DFT results

r2SCAN+rVV10 gives monoclinic Cu2SiS3 [Cc] a density of 4.04 g/cm³, an energy above competing phases of 3 meV/atom and a cohesive energy of 4.27 eV/atom. When Cu2SiS3 (Cc) is measured, the density is 3.63 g/cm³ (low-temperature).